DFT results

HSE06 run on PZT 50/50 (Pb2ZrTiO6) [R3m], Cu in an interstitial position finished: no-phonon line energy for electron trapping by the defect in charge state +2 = 1.97 eV, E_rel (e⁻ capture at q = +2) = 1.22 eV, vertical emission energy for radiative electron capture by the +2 state = 0.75 eV, emission bandwidth at 300 K for electron capture by a center of charge +2 = 0.70 eV
r2SCAN with HSE06 band edges run on Cu2HgO4 [I4_1/a], substitutional F impurity at the O site finished: zero-phonon line for hole capture in charge state 0 = 1.19 eV, Franck-Condon shift dFC for capture of a hole by a center of charge 0 = 0.09 eV, peak photon energy emitted if hole capture by the 0 charge state is radiative = 1.10 eV, emission bandwidth at 300 K for hole capture by a center of charge 0 = 0.16 eV
r2SCAN+rVV10 with HSE06 band edges run on Mg3TeSe2 [Cc], N on Te's site (remark: further charges may be stable) finished: no-phonon line energy for electron trapping by the defect in charge state 0 = 2.50 eV, E_rel (e⁻ capture at q = 0) = 0.53 eV, mean phonon energy of the q → q − 1 electron-capture transition with q = 0 = 24 meV, lower bound on the Huang–Rhys factor S for electron capture in charge state 0 = 21.9, classical electron capture barrier ΔEb (initial charge 0) = 1.84 eV, vertical emission energy for radiative electron capture by the 0 state = 1.97 eV
r2SCAN with HSE06 band edges run on calcium zinc oxysulfide (CaZnOS) [P6_3mc], vacant Zn site finished: no-phonon line energy for electron trapping by the defect in charge state -1 = 2.33 eV, E_rel (e⁻ capture at q = -1) = 0.64 eV, mean phonon energy of the q → q − 1 electron-capture transition with q = -1 = 40 meV, lower bound on the Huang–Rhys factor S for electron capture in charge state -1 = 16.1, classical electron capture barrier ΔEb (initial charge -1) = 1.11 eV, vertical emission energy for radiative electron capture by the -1 state = 1.69 eV